Simulation summary

Ge dangling bond backed by two Si and one Ge near the interface of SiO2 on relaxed Si0.25Ge0.75(001), 0.9 Å into the Si0.25Ge0.75 from interface 1, total charge 0, reaction: Ge-H + H2O → Ge-OH + H2 | RPBE + transition-state theory with a kT/h prefactor (remark: one path at one site in one model; an end point may not be fully relaxed; the products have a lower arrangement; not checked against measurements) | log10 of the ZPE-corrected reverse rate constant in s⁻¹ at 125 °C 3.4 | log10 of the ZPE-corrected reverse rate constant in s⁻¹ at 400 °C 7.5
SiO2 on strained Si0.5Ge0.5(001), lattice-matched in-plane to Si, Si dangling bond (backed by two Si and one Ge, a centre of the Pb family) near the interface, 0.9 Å into the Si0.5Ge0.5 from interface 1, total charge 0, reaction: Si-H + H′2 → Si-H′ + HH′ | r²SCAN + transition-state theory with a kT/h prefactor (remark: one path at one site in one model; the products have a lower arrangement; the same calculation in HSE06 missed its lab check) | log10 of the ZPE-corrected reverse rate constant in s⁻¹ at 125 °C -16.8 | log10 of the ZPE-corrected reverse rate constant in s⁻¹ at 400 °C -4.4
a Si dangling bond (backed by two O and one Si) near the interface of SiO2 on Si0.75Ge0.25(110) strained to Si, 1.4 Å into the amorphous SiO2 from interface 1, total charge 0, reaction: Si• + NH3 → Si-NH2 + H | r²SCAN+rVV10 + transition-state theory with a kT/h prefactor (remark: one path at one site in one model; the bonds that change differ from those named; the released atom ends up bonded, not free; only one step of a longer route, starting from an intermediate; not checked against measurements) | log10 of the ZPE-corrected reverse rate constant in s⁻¹ at 125 °C 6.2 | log10 of the ZPE-corrected reverse rate constant in s⁻¹ at 400 °C 9.2